Calculated properties

| formula | space group | case | method | remark | result |
|---|---|---|---|---|---|
| tetragonal Al2 Mo1 Nb1 | P4mm | - | TM | - | near-Fermi-level density of states (DOS, window half-width ≈ 0.4 eV) 0.702 states/eV per atom; E_mix (ref. MoAl and NbAl, both P4/nmm) -1.035 meV per atom |
| rhombohedral O2 Sn1 V1 | R-3m | (11-20) surface plane, 6.1-Å-thick slab | hybrid DFT (HSE06) | doubtful | electron spin polarization in an energy window around EF 52.27 % |
| rhombohedral As1 Sc2 Te1 | R-3m | substitutional Br on the Te site (BrTe), on 1 of 7 sublattice sites | rev-vdW-DF2 | - | near-Fermi-level density of states (DOS, window half-width ≈ 0.4 eV) 0.503 states/eV per atom |
| hexagonal Ca1 P1 Pt1 | P63/mmc | (11-20) surface plane, 6.0-Å-thick slab | hybrid DFT (HSE06) | - | near-Fermi-level density of states (DOS, window half-width ≈ 0.2 eV) 0.799 states/eV per atom |
| monoclinic Pb2 S1 Se1 Sn2 Te2 | Pm | - | hybrid DFT (HSE06) | - | calculated bandgap 0.32 eV |
| hexagonal Ge2 V1 | P6222 | - | DFT (PBEsol) | - | bulk modulus K 150 GPa |
| cubic Hf3 La2 O9 | I23 | substitutional vanadium on the Hf site, on 1 of 6 sublattice sites | DFT (r2SCAN) | - | net spin magnetisation per cell 1 μ_B; highest spin magnetic moment among all atomic sites 0.816 μ_B |
| La5YAg4 | P4/mmm | (110) surface, 10.6 Å film | HISS | - | WF 2.82 eV |
| rhombohedral Mg1 N1 Zr2 | R3m | - | DFT (PBEsol) | - | Debye temperature ΘD from the average sound velocity 402.6 K |
| tetragonal Al5 P2 Sb3 | I-4m2 | (1 0 0) surface plane, 8.3-Å-thick slab | DFT (r2SCAN) | - | valence band maximum below the vacuum level 5.07 eV |
| monoclinic Cd1 Cs2 F6 K1 | C2/m | neutral O interstitial (O_i), 30-atom simulation cell | DFT (PBEsol) | - | max. displacement of host atoms 1.255 Å |
| monoclinic Al4 As2 In1 Sb3 | Cm | - | DFT (LDA) | - | average volume per atom 26.8 Å³ per atom |